Calculated properties

With r2SCAN, we obtain for Ir-193 Mossbauer data on MnFeIrSi (F-43m) a quadrupole splitting ΔE_Q of Ir of 0.70 mm/s, a V_zz(Ir) of 4.53 ×10²¹ V/m² and an EFG asymmetry (Ir) of 0.00. With r2SCAN, we obtain for Ir-193 Mossbauer data on IrCu6Zn10 (P-31m) a quadrupole splitting ΔE_Q of Ir of 1.41 mm/s, a V_zz(Ir) of 9.12 ×10²¹ V/m² and an EFG asymmetry (Ir) of 0.00. With r2SCAN, we obtain for the 193Ir Mössbauer spectrum of Pb2IrF8 (C2/m) a quadrupole splitting ΔE_Q of Ir of -6.27 mm/s, a V_zz(Ir) of -38.3 ×10²¹ V/m² and an EFG asymmetry (Ir) of 0.62. Calculations on Ir-193 Mossbauer data on Mg6IrIn2 (Immm) with r2SCAN yield a quadrupole splitting ΔE_Q of Ir of -1.03 mm/s, a V_zz(Ir) of -6.67 ×10²¹ V/m² and an EFG asymmetry (Ir) of 0.06. Calculations on Ir-193 Mossbauer data on CaCoIrB2 (I-4m2) with r2SCAN yield a quadrupole splitting ΔE_Q of Ir of 5.39 mm/s, a V_zz(Ir) of 35.0 ×10²¹ V/m² and an EFG asymmetry (Ir) of 0.00. Calculations on Au-197 Mossbauer data on SrAuAl (P-6m2) with r2SCAN yield a quadrupole splitting ΔE_Q of Au of 3.68 mm/s, a V_zz(Au) of 34.7 ×10²¹ V/m² and an EFG asymmetry (Au) of 0.00. With r²SCAN+rVV10, we obtain for the 197Au Mössbauer spectrum of Fr4AuI3 (Cmmm) a quadrupole splitting ΔE_Q of Au of -0.06 mm/s, a V_zz(Au) of -0.55 ×10²¹ V/m² and an EFG asymmetry (Au) of 0.86. Calculations on Ir-193 Mossbauer data on SrIr3Cu2 (P6/mmm) with r2SCAN yield a quadrupole splitting ΔE_Q of Ir of -3.26 mm/s, a V_zz(Ir) of -21.0 ×10²¹ V/m² and an EFG asymmetry (Ir) of 0.22. With r2SCAN, we obtain for Ir-193 Mossbauer data on Sr5Ir6O18 (Im-3) a quadrupole splitting ΔE_Q of Ir of -4.26 mm/s, a V_zz(Ir) of -27.6 ×10²¹ V/m² and an EFG asymmetry (Ir) of 0.01. With r2SCAN, we obtain for Au-197 Mossbauer data on HfZr2AuN (P4/mmm) a quadrupole splitting ΔE_Q of Au of -0.39 mm/s, a V_zz(Au) of -3.70 ×10²¹ V/m² and an EFG asymmetry (Au) of 0.00. With r2SCAN, we obtain for Au-197 Mossbauer data on AuNbS2 (P-6m2) a quadrupole splitting ΔE_Q of Au of -4.36 mm/s, a V_zz(Au) of -41.1 ×10²¹ V/m² and an EFG asymmetry (Au) of 0.00. Calculations on Au-197 Mossbauer data on BaMgAuGa2 (Imm2) with r2SCAN yield a quadrupole splitting ΔE_Q of Au of 2.36 mm/s, a V_zz(Au) of 22.1 ×10²¹ V/m² and an EFG asymmetry (Au) of 0.16. With r2SCAN, we obtain for Ir-193 Mossbauer data on Hf2IrZn (P4/mmm) a quadrupole splitting ΔE_Q of Ir of -2.51 mm/s, a V_zz(Ir) of -16.3 ×10²¹ V/m² and an EFG asymmetry (Ir) of 0.00. With r2SCAN, we obtain for the 193Ir Mössbauer spectrum of Sc4IrZn (F-43m) a quadrupole splitting ΔE_Q of Ir of 3.69 mm/s, a V_zz(Ir) of 23.9 ×10²¹ V/m² and an EFG asymmetry (Ir) of 0.00. Calculations on Au-197 Mossbauer data on Hf2TiIrAu2Al3 (Amm2) with r2SCAN yield a quadrupole splitting ΔE_Q of Au of -1.23 mm/s, a V_zz(Au) of -10.5 ×10²¹ V/m² and an EFG asymmetry (Au) of 0.83. Calculations on Ir-193 Mossbauer data on Hf2RhIrGe2 (Pmc21) with r2SCAN yield a quadrupole splitting ΔE_Q of Ir of -1.49 mm/s, a V_zz(Ir) of -8.74 ×10²¹ V/m² and an EFG asymmetry (Ir) of 0.83. Calculations on Au-197 Mossbauer data on Ba2CuAuN (P4/mmm) with r²SCAN+rVV10 yield a quadrupole splitting ΔE_Q of Au of -0.75 mm/s, a V_zz(Au) of -7.08 ×10²¹ V/m² and an EFG asymmetry (Au) of 0.00. With r2SCAN, we obtain for Au-197 Mossbauer data on Ba6PdAg2Au (P21/c) a quadrupole splitting ΔE_Q of Au of 0.76 mm/s, a V_zz(Au) of 6.95 ×10²¹ V/m² and an EFG asymmetry (Au) of 0.41. Calculations on Au-197 Mossbauer data on Mg8AuGa2 (C2/m) with r2SCAN yield a quadrupole splitting ΔE_Q of Au of -0.92 mm/s, a V_zz(Au) of -8.63 ×10²¹ V/m² and an EFG asymmetry (Au) of 0.03. With r2SCAN, we obtain for Ir-193 Mossbauer data on LaYIrGe2 (C2/m) a quadrupole splitting ΔE_Q of Ir of 6.15 mm/s, a V_zz(Ir) of 39.9 ×10²¹ V/m² and an EFG asymmetry (Ir) of 0.08. Calculations on Au-197 Mossbauer data on La2AgAu (Pm) with r2SCAN yield a quadrupole splitting ΔE_Q of Au of 2.15 mm/s, a V_zz(Au) of 20.2 ×10²¹ V/m² and an EFG asymmetry (Au) of 0.12. With r2SCAN, we obtain for Ir-193 Mossbauer data on Cr2CoIr (P4/mmm) a quadrupole splitting ΔE_Q of Ir of 0.78 mm/s, a V_zz(Ir) of 4.41 ×10²¹ V/m² and an EFG asymmetry (Ir) of 0.97. Calculations on Au-197 Mossbauer data on TiRh2Au (P4/mmm) with r2SCAN yield a quadrupole splitting ΔE_Q of Au of -0.69 mm/s, a V_zz(Au) of -6.54 ×10²¹ V/m² and an EFG asymmetry (Au) of 0.00. With r2SCAN, we obtain for Ir-193 Mossbauer data on Ti3IrS6 (R-3) a quadrupole splitting ΔE_Q of Ir of 0.24 mm/s, a V_zz(Ir) of 1.56 ×10²¹ V/m² and an EFG asymmetry (Ir) of 0.00. With r2SCAN, we obtain for Au-197 Mossbauer data on AuIn2 (C2/m) a quadrupole splitting ΔE_Q of Au of -1.08 mm/s, a V_zz(Au) of -9.45 ×10²¹ V/m² and an EFG asymmetry (Au) of 0.68. Calculations on the 193Ir Mössbauer spectrum of MgNi2IrC (P4/mmm) with r2SCAN yield a quadrupole splitting ΔE_Q of Ir of -3.54 mm/s, a V_zz(Ir) of -23.0 ×10²¹ V/m² and an EFG asymmetry (Ir) of 0.00. Calculations on Ir-193 Mossbauer data on Ca3Ir4Sn4 (I-43m) with r2SCAN yield a quadrupole splitting ΔE_Q of Ir of -1.11 mm/s, a V_zz(Ir) of -7.22 ×10²¹ V/m² and an EFG asymmetry (Ir) of 0.00. With r2SCAN, we obtain for Ir-193 Mossbauer data on Ta2IrSi2 (C2/m) a quadrupole splitting ΔE_Q of Ir of 2.23 mm/s, a V_zz(Ir) of 12.7 ×10²¹ V/m² and an EFG asymmetry (Ir) of 0.95. With r2SCAN, we obtain for Ir-193 Mossbauer data on MgIr4Zn8 (I4/mmm) a quadrupole splitting ΔE_Q of Ir of -4.79 mm/s, a V_zz(Ir) of -30.8 ×10²¹ V/m² and an EFG asymmetry (Ir) of 0.22. Calculations on the 197Au Mössbauer spectrum of CsAuP2S7 (C2/c) with r²SCAN+rVV10 yield a quadrupole splitting ΔE_Q of Au of 0.92 mm/s, a V_zz(Au) of 8.48 ×10²¹ V/m² and an EFG asymmetry (Au) of 0.39. Calculations on the 193Ir Mössbauer spectrum of Ni2IrSn4 (C2/m) with r2SCAN yield a quadrupole splitting ΔE_Q of Ir of 2.25 mm/s, a V_zz(Ir) of 13.6 ×10²¹ V/m² and an EFG asymmetry (Ir) of 0.66. Calculations on the 197Au Mössbauer spectrum of Mg8CuAu2 (C2/m) with r2SCAN yield a quadrupole splitting ΔE_Q of Au of -0.95 mm/s, a V_zz(Au) of -8.06 ×10²¹ V/m² and an EFG asymmetry (Au) of 0.86.